Calculated properties

With DD-PBE0 on HSE06 geometries, we obtain for the vacancy–N complex (VSi–NC) in 4H-carborundum (4H host, C-sublattice h site and Si-sublattice k site, -2 charge state, spin-1/2, near-C1 symmetry) a net spin on all the C atoms of 0.93 electrons, a net spin on all the N atoms of 0.01 electrons and a net spin on all the Si atoms of 0.06 electrons.